First-principles data

antiperovskite Sr<sub>3</sub>SnO (Pm-3m)
functional: HSE
calculated band gap: 0.22 eV

Fe2ZnSi (P4/mmm)
functional: PBEsol+DMFT
largest lasting moment of a d shell in the paramagnet: 0.519 μB
largest instantaneous moment of a d shell: 1.705 μB
mass enhancement of the quasiparticles: 1.659

ZnSnAsP (P-4), 2:2 superlattice
functional: mBEEF
remark: doubtful: it includes the strain energy of another functional's geometry
formation energy: -0.21 eV/atom

YbPd<sub>2</sub>Pt (P4/mmm)
functional: r²SCAN
remark: 4f levels left out
calculated band gap: 0.00 eV

A15 Ta3Au (Pm-3n)
functional: HSE
calculated band gap: 0.00 eV
lab value: band gap = 0 eV (A15, a metal, no gap)

HfZrCN (P-6m2), 2:2 superlattice
functional: GGA-PBEsol
formation energy: -1.47 eV/atom

KNaYb<sub>2</sub>Se<sub>4</sub> (P-6m2), 1:1 superlattice
functional: r²SCAN
mean electron effective mass: 0.52 m_e

TiNbIr<sub>2</sub>SiGe (P3m1), 1:1 superlattice
functional: MS-PBEl
remark: doubtful: the cells may differ in a second way, such as a distortion that only some of them made, so their differences needn't come from the stated change
formation energy: -0.75 eV/atom

CoRuCuAl<sub>2</sub> (Pmn2<sub>1</sub>), 2:2 superlattice
functional: r2SCAN+rVV10
remark: doubtful: it includes the strain energy of another functional's geometry
formation energy: -0.35 eV/atom

Ga4Se4TeS (Imm2), 1 + 1 superlattice
functional: r²SCAN
mean electron effective mass: 0.44 m_e

ZnWN2 (P63mc)
functional: DFT-LDA
density of states within about 0.4 eV of the Fermi level: 0.053 states/eV per atom

Ir<sub>3</sub>PtNi<sub>2</sub> (P3m1)
functional: GGA-PBEsol
net magnetic moment: 0.26 μB/atom

Mo<sub>3</sub>MnIn<sub>2</sub>C<sub>2</sub> (P3m1)
functional: GGA-PBEsol
formation energy: -0.07 eV/atom

SrLiCuO2 (Imma), 1 + 1 superlattice
functional: HSE
volume: 14.3 Å³/atom

ScNbO<sub>4</sub> (P2<sub>1</sub>2<sub>1</sub>2)
functional: GGA-PBEsol
volume: 11.6 Å³/atom

Mo3Ir (Pm-3n)
functional: PET-MAD-S 1.6 (machine-learned potential)
volume: 15.3 Å³/atom

Al<sub>2</sub>Se<sub>3</sub> (Imm2)
functional: GGA-PBEsol
formation energy: -0.80 eV/atom
lab value: Al2Se3 (phase not stated): formation enthalpy = -135 kcal/mol (298 K)

Ba<sub>2</sub>PtCuBi<sub>2</sub> (P-6m2)
functional: PET-MAD-S 1.6 (machine-learned potential)
elastic constant C44: 23.54 GPa
highest zone-centre vibration of the computed cell: 148.8 cm⁻¹
Poisson's ratio (Hill average): 0.299
longitudinal speed of sound in a polycrystal: 3.079 km/s
transverse speed of sound in a polycrystal: 1.649 km/s
elastic Debye temperature: 174.2 K

NbIn (R-3m)
functional: GGA-PBEsol
formation energy: 0.24 eV/atom

Fe<sub>4</sub>RbKSe<sub>4</sub> (P4/mmm), 1:1 superlattice
functional: PET-OMat-S (machine-learned potential)
bulk modulus: 22 GPa

VCoSiGe (P2<sub>1</sub>/m), 2:2 superlattice
functional: HSE
calculated band gap: 0.00 eV

Ta<sub>3</sub>Nb<sub>3</sub>Zn<sub>2</sub> (R32), 1:1 superlattice
functional: HSE
calculated band gap: 0.00 eV

Ti<sub>3</sub>Pb (Pm-3n)
functional: r2SCAN+rVV10
net magnetic moment: 0.86 μB/atom

Hf<sub>2</sub>AuIn (I4/mmm)
functional: rVV10
calculated band gap: 0.00 eV